Calculated properties

MACE-MPA-0 (machine-learned potential) gives HfNb3N4 [Pmm2, #25] (remark: without LO-TO splitting) a highest-frequency Γ mode without LO–TO splitting of 616 cm^-1.
PBEsol gives elpasolite Cs2KCuF6 (-2.4% biaxial strain in (111), no Poisson relaxation) (remark: without LO-TO splitting) a highest-frequency Γ mode without LO–TO splitting of 494 cm^-1.
PET-OMAD-S (machine-learned potential) predicts that SrMgZn [P4/nmm, #129] (remark: without LO-TO splitting) has a highest-frequency Γ mode without LO–TO splitting of 226 cm^-1.
HSE06 predicts that Sr2SnPbSi [Pm, #6] (remark: without LO-TO splitting) has a highest-frequency Γ mode without LO–TO splitting of 287 cm^-1.
PBEsol gives TiRh4Al3 [I4/mmm, #139] (remark: without LO-TO splitting) a highest-frequency Γ mode without LO–TO splitting of 373 cm^-1.
SevenNet-l3i5+D3(BJ) (machine-learned potential) predicts that NaGaSbH [P3m1, #156] (remark: without LO-TO splitting) has a highest-frequency Γ mode without LO–TO splitting of 1336 cm^-1.
PET-OMat-S (machine-learned potential) predicts that VFeRhPt [Pmmm, #47] (under uniaxial strain of +1% in the [001] direction, other dimensions fixed) (remark: without LO-TO splitting) has a highest-frequency Γ mode without LO–TO splitting of 218 cm^-1.
PBEsol gives NaBrF2 [P63/mmc, #194] (under uniaxial strain of -1.5% in the [0001] direction, other dimensions fixed) (remark: without LO-TO splitting) a highest-frequency Γ mode without LO–TO splitting of 528 cm^-1.
PET-OMat-S (machine-learned potential) predicts that Ta5Fe [P4/mmm] (+2.4% biaxial strain in the (100) plane, other dimensions held) (remark: without LO-TO splitting) has a highest-frequency Γ mode without LO–TO splitting of 196 cm^-1.
PBEsol gives InBPSb [Pmm2, #25] (remark: without LO-TO splitting) a highest-frequency Γ mode without LO–TO splitting of 770 cm^-1.
LDA predicts that Ga3PAs2 [I-4m2] (remark: without LO-TO splitting) has a highest-frequency Γ mode without LO–TO splitting of 363 cm^-1.
r²SCAN gives Ag2In2S3Se [C2, #5] (remark: without LO-TO splitting) a highest-frequency Γ mode without LO–TO splitting of 318 cm^-1.
HSE06 gives La2ZrScGe2 [Immm, #71] (under 4 GPa) (remark: without LO-TO splitting) a highest-frequency Γ mode without LO–TO splitting of 258 cm^-1.
HSE06 predicts that CrB-type YSi [Cmcm] (-3% uniaxial strain along [010]) (remark: without LO-TO splitting) has a highest-frequency Γ mode without LO–TO splitting of 365 cm^-1.
PET-OMAD-S+D3(BJ) (machine-learned potential) gives Sc2InAlN4 [P4mm, #99] (remark: without LO-TO splitting) a highest-frequency Γ mode without LO–TO splitting of 757 cm^-1.
PBEsol gives FePdCu2 [P4mm, #99] (uniaxially strained by -2% along [100]) (remark: without LO-TO splitting) a highest-frequency Γ mode without LO–TO splitting of 269 cm^-1.
r²SCAN predicts that TiPtAuAg [I-4m2, #119] (remark: without LO-TO splitting) has a highest-frequency Γ mode without LO–TO splitting of 210 cm^-1.
r²SCAN predicts that Cu2ZnHfS4 [I-42m, #121] (+1.6% biaxial strain in (001), no Poisson relaxation) (remark: without LO-TO splitting) has a highest-frequency Γ mode without LO–TO splitting of 363 cm^-1.
HSE06 predicts that MgHfN2 [R-3m, #166] (remark: without LO-TO splitting) has a highest-frequency Γ mode without LO–TO splitting of 666 cm^-1.
HSE06 predicts that SbTe [I4/mmm, #139] (remark: without LO-TO splitting) has a highest-frequency Γ mode without LO–TO splitting of 151 cm^-1.
PET-MAD-S 1.6 (machine-learned potential) predicts that Na2SrBiF [P4/mmm] (remark: without LO-TO splitting) has a highest-frequency Γ mode without LO–TO splitting of 222 cm^-1.
HSE06 predicts that WIr7 [Fm-3m, #225] (remark: without LO-TO splitting) has a highest-frequency Γ mode without LO–TO splitting of 203 cm^-1.
PET-OMat-S (machine-learned potential) predicts that LiCd2GaS4 [I-42m] (remark: without LO-TO splitting) has a highest-frequency Γ mode without LO–TO splitting of 323 cm^-1.
PET-OMat-S (machine-learned potential) gives BaAuSi [P63/mmc, #194] (remark: without LO-TO splitting) a highest-frequency Γ mode without LO–TO splitting of 247 cm^-1.